r2SCAN meta-GGA gives orthorhombic Mn2RhPb3 (Cmmm) a density of 10.42 g/cm3, an energy relative to competing phases of 179 meV atom⁻¹, an atomisation energy per atom of 3.40 eV atom⁻¹ and a DOS at the Fermi level of 0.35 per eV per atom.
In experiments on ZnO (P63mc), the cohesive energy is 3.78 eV per atom (printed per chemical bond, four bonds per atom pair). In experiments on ZnO (zincite, P63mc), the density is 5.66 g/cm³ (293 K). r2SCAN meta-GGA predicts that ZnO (F-43m) has a density of 5.70 g/cm3, an energy relative to competing phases of 9 meV atom⁻¹ and an atomisation energy per atom of 3.76 eV atom⁻¹.
OFR2 gives ErZn12 (I4/mmm) a density of 8.31 g/cm3 and a DOS at the Fermi level of 0.18 per eV per atom.
r²SCAN0 predicts that Hf7WO16 (P1) has a density of 10.33 g/cm3 and an energy relative to competing phases of 28 meV atom⁻¹.